{"compound": "reaction (Cp)* → cyclo[CCHCHCHCH]* + H* on Si-terminated IrSi(011) (axes b < a < c)", "method": "rev-vdW-DF2", "remark": "this method missed its lab check", "activation energy from the adsorbed reactant [eV]": 0.99}
{"compound": "SiH₃OH(ads) → SiH₂OH(ads) + H(ads) on the Mo(110) surface", "method": "RPBE//rev-vdW-DF2", "remark": "it probably has a faster way to split", "activation energy from the adsorbed reactant [eV]": 0.26, "E_TS relative to the gas-phase reactant [eV]": -1.65}
{"compound": "elementary step CH₃CH₂OH* → CH₂CH₂OH* + H* on CO-covered Rh(111) with 9.9 preadsorbed CO per nm²", "system": "1.01 nm² cell", "method": "r²SCAN+rVV10//rev-vdW-DF2", "remark": "the same calculation in rev-vdW-DF2 missed its lab check on clean surfaces' barriers; the slab's lower magnetic state isn't used", "activation energy from the adsorbed reactant [eV]": 0.87, "activation energy of the reverse reaction from the separately adsorbed products [eV]": 0.51, "transition-state destabilization relative to the clean surface, both energies referenced to the gas (positive = less stable) [eV]": 0.20}
{"compound": "the reaction CHICO* → CICO* + H* on Ru(0001)", "method": "optB88-vdW//rev-vdW-DF2", "remark": "the same calculation in rev-vdW-DF2 missed its lab check; probably too high; only an estimate, as no saddle converged; further bonds break past the saddle; the top lies below the separated reactants or products", "activation energy from the adsorbed reactant [eV]": 0.89, "E_TS relative to the gas-phase reactant [eV]": -2.26}